Compound, Symmetry, Case, Method, Remark, E_surf [J/m2]
Ir2Co, P-3m1, (0001) face, DFT-r2SCAN, -, 1.91
CuPd6Fe, Fm-3m, (311) face, DFT-r2SCAN, -, 1.76
Ga2SiSe, I-42d, (110) face, DFT-r2SCAN, -, 0.72
Ta6HfCu3O19, P6_3/m, (10-11) face, DFT-r2SCAN, perhaps lowered by a distortion, 1.18
Mg3Ag2Li3Na4Te8, P1, (011) face, DFT-r2SCAN, -, 0.28
GeSBrCl, Pna2_1, (001) face, DFT-r2SCAN, -, 0.03
Be3ZnTe4, P3m1, (11-21) face, r²SCAN+rVV10, -, 0.53
Ca4Ti3O10, P21/c, (10-2) surface, DFT-r2SCAN, -, 1.05
BiZnTi2, P4/mmm, (110) face, DFT-r2SCAN, -, 0.58
Y2Ca9O12, C2/m, (010) face, DFT-r2SCAN, -, 1.39
disilver sulfide, Cmcm, (010) face, DFT-r2SCAN, -, 0.27
Al3GaO6, Pc, (11-1) face, DFT-r2SCAN, -, 1.84
Al3MnTa2, P6_3/mmc, (10-11) face, DFT-r2SCAN, -, 2.26
Cu2RhGeSe4, I-42m, (111) surface, DFT-r2SCAN, -, 0.33
Sn5CuAgTe7, P1, (100) face, DFT-r2SCAN, -, 0.25
Zr2InLiS6, I4_1/amd, (101) face, r²SCAN+rVV10, may be polar, 0.75